DFT results

r²SCAN+rVV10 with HSE06 band edges run on triclinic RbSbS2 in #2, Sb-on-S antisite, Wyckoff position 2i (0.29, 0.38, 0.62) finished: N_unpaired (q = +3) = 0.00, N_unpaired (q = +1) = 0.00, N_unpaired (q = 0) = 1, N_unpaired (q = -1) = 0.00
r²SCAN with HSE06 band edges run on cubic YSc3O6 in #206, Cl atom occupying an O lattice site (remark: further charges may be stable) finished: N_unpaired (q = +1) = 0.00, N_unpaired (q = 0) = 1
r²SCAN+rVV10 with HSE06 band edges run on monoclinic P2S7 in #14, As atom occupying a S lattice site, 4e site (0.4, 0.74, 0.66) finished: N_unpaired (q = +1) = 0.00, N_unpaired (q = 0) = 1, N_unpaired (q = -1) = 0.00
r²SCAN with HSE06 band edges run on rhombohedral barium hexafluorostannate in #148, Al atom occupying a Sn lattice site (remark: further charges may be stable) finished: N_unpaired (q = 0) = 1, N_unpaired (q = -1) = 0.00
r²SCAN with HSE06 band edges run on Ta2Ni3S8 in Pbam, F on S's site, site 4h at 0.08 0.36 0.5 (remark: further charges may be stable) finished: N_unpaired (q = +1) = 0.00, N_unpaired (q = 0) = 1
r²SCAN with HSE06 band edges run on CaFe2O4-type strontium yttrate, Y self-interstitial (remark: further charges may be stable) finished: N_unpaired (q = +3) = 0.00, N_unpaired (q = +2) = 1, N_unpaired (q = 0) = 1
r²SCAN+rVV10 with HSE06 band edges run on tetragonal Mg2SnSiAs4 in #82, vanadium atom occupying a Sn lattice site finished: N_unpaired (q = +1) = 0.00, N_unpaired (q = 0) = 1, N_unpaired (q = -1) = 2
r²SCAN with HSE06 band edges run on tetragonal SrMg3SiN4 in #88, Li atom occupying a Mg lattice site, 16f site at (0.02, 0.41, 0.56) (remark: further charges may be stable) finished: N_unpaired (q = 0) = 1, N_unpaired (q = -1) = 0.00
r²SCAN+rVV10 with HSE06 band edges run on K5AuP2 in P63/mmc, P vacancy finished: N_unpaired (q = +1) = 0.00, N_unpaired (q = 0) = 1
r²SCAN with HSE06 band edges run on Ca3Si8P14 in P21/c, Ca vacancy, site 4e at 0.33 0.15 0.83 (remark: further charges may be stable) finished: N_unpaired (q = 0) = 0.00, N_unpaired (q = -1) = 1, N_unpaired (q = -2) = 0.00
r²SCAN with HSE06 band edges run on Sc3InS6 in R3, interstitial S (remark: further charges may be stable) finished: N_unpaired (q = +4) = 0.00, N_unpaired (q = +3) = 1, N_unpaired (q = +2) = 0.00, N_unpaired (q = 0) = 0.00, N_unpaired (q = -2) = 0.00
r²SCAN with HSE06 band edges run on CrVO4-type indium orthophosphate, Zn atom occupying an In lattice site (remark: further charges may be stable) finished: N_unpaired (q = 0) = 1, N_unpaired (q = -1) = 0.00